Calculated properties

[r2SCAN+rVV10] MgCd2ZnSe4 (I-4), (102) surface, ending in Se over MgCd2ZnSe3, from the bulk band edges: ionization potential (IP) = 6.15 eV